Computed values

Crystal; Space group; Case; Method; Remark; Result
tetragonal CdCsCl2Br; P4/mmm, no. 123; neutral missing cesium atom, 40-atom cell; HLE17; doubtful; net spin moment of the cell 1.063 μB
tetragonal InZnPd2; P4/mmm, no. 123; -; r2SCAN-L; -; density of states within about 0.4 eV of the Fermi level 0.382 states/eV per atom